Simulation summary

tetragonal Eu₂K₂OS₂ (#139); GGA-PBE; magnetic moment 2.00 μB per atom
orthorhombic SrLiN₂ (#38); r²SCAN (remark: the magnetic order is undecided); magnetic moment 0.00 μB per atom
hexagonal Co₂Fe₃Lu (#191); r²SCAN; magnetic moment 1.76 μB per atom
hexagonal SrNb₂O₆ (strontium metaniobate) (#176); r²SCAN; magnetic moment 0.00 μB per atom
Fe2O3(OH) (Pmc21); r2SCAN+rVV10; magnetic moment 0.14 μB per atom
LaF (Fm-3m); GGA-PBE; magnetic moment 0.00 μB per atom
Cs3ZnBr5 (I4/mcm); GGA-PBE; magnetic moment 0.00 μB per atom
orthorhombic In₂AuYb (#63); GGA-PBE; magnetic moment 0.00 μB per atom
orthorhombic PbSbO₂Cl (#63); r2SCAN+rVV10; magnetic moment 0.00 μB per atom
hexagonal TcRe₂C (#187); GGA-PBE; magnetic moment 0.00 μB per atom
Tb2Rh3Cu (R-3m); r²SCAN (remark: 4f moments left out); magnetic moment 0.00 μB per atom
CuHgSbSe2S (Cmc21); r2SCAN+rVV10; magnetic moment 0.00 μB per atom
monoclinic Cd₄SiSe₆ (#9); r2SCANh; magnetic moment 0.00 μB per atom
rhombohedral Tl₂Au₃KAs₂ (#166); r2SCAN+rVV10; magnetic moment 0.00 μB per atom
tetragonal WTl₄O₅ (#82); r²SCAN; magnetic moment 0.00 μB per atom
monoclinic Rb₂Ca₂O₁₃ (#6); r²SCAN; magnetic moment 0.00 μB per atom
tetragonal Ru₂NbTi (#123); GGA-PBE; magnetic moment 0.00 μB per atom
tetragonal MoRh₂O₆ (#136); r²SCAN; magnetic moment 0.00 μB per atom
hexagonal Tl₃Na (#194); r²SCAN; magnetic moment 0.00 μB per atom
triclinic CrAlF₅ (#2); r2SCAN+U; magnetic moment 0.00 μB per atom
Cu2S (P4212); r²SCAN; magnetic moment 0.00 μB per atom
tetragonal Ir₃FeGd₂Si₄ (#115); r²SCAN; magnetic moment 0.00 μB per atom
cubic CaLiH₃ (#221); r2SCAN+rVV10; magnetic moment 0.00 μB per atom
tetragonal Th₂LuSbO₄ (#123); r²SCAN; magnetic moment 0.00 μB per atom